{"compound": "Nb2WMoSi8", "space_group": "Cmm2", "system": "neutral W-on-Si antisite (next to 1 Mo, 4 Nb and 5 Si), 36-atom cell, from the pure elements", "method": "PBEsol", "defect formation energy [eV]": 2.96}
{"compound": "tetragonal yttrium bismuth selenide Y₅Bi₄Se", "space_group": "#87", "system": "neutral vacant Y site (next to 4 Bi and 2 Se), 30-atom host supercell, chemical potentials taken from the elemental phases", "method": "r²SCAN+SOC", "remark": "doubtful: it includes the strain energy of another functional's geometry", "defect formation energy [eV]": 2.21}
{"compound": "trigonal BaBe₂ZnB₂O₆F₂", "space_group": "#147", "system": "neutral vacant F site, 42-atom host supercell, chemical potentials taken from the elemental phases", "method": "HSE06", "remark": "doubtful: it includes the strain energy of another functional's geometry", "defect formation energy [eV]": 6.71}
{"compound": "orthorhombic Hf₂TiRh₂NiAl₃", "space_group": "#38", "system": "neutral vacant Rh site, 27-atom host supercell, chemical potentials taken from the elemental phases", "method": "SevenNet-l3i5 (machine-learned potential)", "defect formation energy [eV]": 2.41}
{"compound": "orthorhombic ordered Hg₀.₅Zn₀.₅Te", "space_group": "#21", "system": "neutral Te self-interstitial, 24-atom host supercell, chemical potentials taken from the elemental phases", "method": "r²SCAN+D4", "remark": "doubtful: it includes the strain energy of another functional's geometry", "defect formation energy [eV]": 1.98}
{"compound": "rhombohedral barium chromium sulfide Ba₃Cr₂S₆", "space_group": "#167", "system": "neutral Ba self-interstitial, 44-atom host supercell, chemical potentials taken from the elemental phases", "method": "HSE06", "remark": "not the ground state; doubtful: it includes the strain energy of another functional's geometry", "defect formation energy [eV]": -0.49}
{"compound": "tetragonal intermetallic Ca₂PtPd₃Al₄", "space_group": "#115", "system": "neutral Ca-on-Al antisite (site 3 of 3), 40-atom host supercell, chemical potentials taken from the elemental phases", "method": "HSE06", "remark": "doubtful: it includes the strain energy of another functional's geometry", "defect formation energy [eV]": 1.50}
{"compound": "monoclinic lanthanum platinum selenide La₆PtSe₅", "space_group": "#12", "system": "neutral vacant Se site (site 3 of 3), 36-atom host supercell, chemical potentials taken from the elemental phases", "method": "MACE-MPA-0 (machine-learned potential)", "defect formation energy [eV]": 4.41}
{"compound": "monoclinic intermetallic YNiAl₄", "space_group": "#11", "system": "neutral vacant Y site, 24-atom host supercell, chemical potentials taken from the elemental phases", "method": "r2SCAN", "defect formation energy [eV]": 3.44}
{"compound": "triclinic scandium platinum silicide Sc₃Pt₇Si₄", "space_group": "#2", "system": "neutral vacant Pt site (next to 5 Pt, 4 Sc and 3 Si), 28-atom host supercell, chemical potentials taken from the elemental phases", "method": "PET-OMat-S (machine-learned potential)", "defect formation energy [eV]": 1.95}
{"compound": "tetragonal potassium indium bromide K₃In₂Br₅", "space_group": "#139", "system": "neutral vacant K site (site 1 of 2), 30-atom host supercell, chemical potentials taken from the elemental phases", "method": "HSE06", "remark": "doubtful: it includes the strain energy of another functional's geometry", "defect formation energy [eV]": 3.47}
{"compound": "trigonal calcium indium vanadium fluoride CaInVF₆", "space_group": "#149", "system": "neutral Ca self-interstitial, 27-atom host supercell, chemical potentials taken from the elemental phases", "method": "MS-PBEl", "remark": "doubtful: it includes the strain energy of another functional's geometry", "defect formation energy [eV]": -3.63}
{"compound": "LaScNi4", "space_group": "F-43m", "system": "neutral Sc-on-La antisite, 24-atom cell, from the pure elements", "method": "LDA", "remark": "doubtful: it includes the strain energy of another functional's geometry", "defect formation energy [eV]": -0.72}
{"compound": "tetragonal intermetallic CrGaAl₂", "space_group": "#139", "system": "neutral Al-on-Ga antisite, 32-atom host supercell, chemical potentials taken from the elemental phases", "method": "HSE06", "remark": "doubtful: it includes the strain energy of another functional's geometry", "defect formation energy [eV]": -0.15}
{"compound": "tetragonal intermetallic CaMgLaAg", "space_group": "#99", "system": "neutral vacant La site, 32-atom host supercell, chemical potentials taken from the elemental phases", "method": "PBEsol", "defect formation energy [eV]": 1.36}
{"compound": "rhombohedral W₂TiSi₂C₅", "space_group": "#160", "system": "neutral Ti-on-W antisite (site 2 of 2), 40-atom host supercell, chemical potentials taken from the elemental phases", "method": "MS-PBEl", "remark": "doubtful: it includes the strain energy of another functional's geometry", "defect formation energy [eV]": -1.86}
{"compound": "orthorhombic ordered Sn₀.₀₆₂₅Ge₀.₉₃₇₅", "space_group": "#38", "system": "neutral vacant Ge site (site 9 of 11), Sn-rich case, periodic cell with 32 atoms", "method": "r2SCAN", "remark": "doubtful", "defect formation energy [eV]": 2.72}
{"compound": "trigonal intermetallic Mg₃Y₃Cu₂Ga", "space_group": "#157", "system": "neutral Ga-on-Mg antisite, 27-atom host supercell, chemical potentials taken from the elemental phases", "method": "LDA", "remark": "doubtful: it includes the strain energy of another functional's geometry", "defect formation energy [eV]": -0.63}
{"compound": "rhombohedral barium hafnium sulfide BaHf₄S₈", "space_group": "#166", "system": "neutral interstitial Ar, 26-atom host supercell, chemical potentials taken from the elemental phases", "method": "PBEsol", "defect formation energy [eV]": 0.48}
{"compound": "tetragonal Ti₂NbC₂N", "space_group": "#107", "system": "neutral vacant Ti site (next to 5 C and 1 N), 30-atom host supercell, chemical potentials taken from the elemental phases", "method": "PBEsol", "defect formation energy [eV]": 6.48}
{"compound": "monoclinic ordered WS₁.₅Te₀.₅", "space_group": "#10", "system": "neutral Te-on-W antisite (next to 5 S and 1 Te), 24-atom host supercell, chemical potentials taken from the elemental phases", "method": "PET-OMat-S+D3(BJ) (machine-learned potential)", "defect formation energy [eV]": 5.15}
{"compound": "Ga3Al5Sb8", "space_group": "R3m", "system": "neutral Sb interstitial, 48-atom cell, from the pure elements", "method": "r2SCAN", "defect formation energy [eV]": 3.42}
{"compound": "monoclinic gallium aluminum antimonide Ga₂AlSb₃", "space_group": "#8", "system": "neutral vacant Ga site, 36-atom host supercell, chemical potentials taken from the elemental phases", "method": "r²SCAN+D3(BJ)+SOC", "remark": "doubtful: it includes the strain energy of another functional's geometry", "defect formation energy [eV]": 2.49}
{"compound": "ZrTiAs2Te2", "space_group": "Imm2", "system": "neutral As-on-Ti antisite, 30-atom cell, from the pure elements", "method": "r2SCAN", "defect formation energy [eV]": 4.31}
{"compound": "triclinic CdIn₂SeTe₃", "space_group": "#1", "system": "neutral vacant In site (site 1 of 2), 35-atom host supercell, chemical potentials taken from the elemental phases", "method": "HSE06", "remark": "doubtful: it includes the strain energy of another functional's geometry", "defect formation energy [eV]": 3.60}
{"compound": "tetragonal intermetallic Rh₅Pt₂", "space_group": "#139", "system": "neutral vacant Rh site (site 1 of 3), Rh-rich case, periodic cell with 35 atoms", "method": "PET-OMat-S (machine-learned potential)", "defect formation energy [eV]": 1.85}
{"compound": "Zn8S5Se3", "space_group": "Pmm2", "system": "neutral Se vacancy (site 2 of 2), 32-atom cell, from the pure elements", "method": "r²SCAN+rVV10+SOC", "defect formation energy [eV]": 3.71}
{"compound": "tetragonal intermetallic ScPt₂Ag", "space_group": "#139", "system": "neutral vacant Sc site, 32-atom host supercell, chemical potentials taken from the elemental phases", "method": "r²SCAN+rVV10", "defect formation energy [eV]": 4.66}
{"compound": "orthorhombic Cd₂OS", "space_group": "#36", "system": "neutral vacant Cd site (4-fold site), 32-atom host supercell, chemical potentials taken from the elemental phases", "method": "SCAN+rVV10", "remark": "doubtful: it includes the strain energy of another functional's geometry", "defect formation energy [eV]": 4.39}
{"compound": "rhombohedral intermetallic CoCuAl₃", "space_group": "#160", "system": "neutral vacant Al site (next to 3 Co), 35-atom host supercell, chemical potentials taken from the elemental phases", "method": "r2SCAN", "remark": "doubtful", "defect formation energy [eV]": 1.27}
{"compound": "Mg2Ir3Zn3", "space_group": "Amm2", "system": "neutral N interstitial, 24-atom cell, from the pure elements", "method": "PET-OMat-S (machine-learned potential)", "defect formation energy [eV]": 0.68}
{"compound": "orthorhombic Rb₂Li₄SbBi", "space_group": "#25", "system": "neutral Li-on-Sb antisite, 32-atom host supercell, chemical potentials taken from the elemental phases", "method": "r2SCAN", "remark": "doubtful", "defect formation energy [eV]": 4.22}